DFT results

According to DFT-PBEsol, calcite-type GaBO₃ (R3̄c) has an enthalpy of formation of -2.2 eV atom⁻¹.

According to DFT-PBEsol, Sr₂SbNbO₆ (P4/mmm) has an enthalpy of formation of -2.4 eV atom⁻¹.

According to DFT (LDA), Ru₂GeSi (Pmn2₁) (remark: doubtful: it includes the strain energy of another functional's geometry) has an enthalpy of formation of -0.4 eV atom⁻¹.

According to PBE+D3(BJ), WReSe3Te (P3m1) has an enthalpy of formation of -0.2 eV atom⁻¹.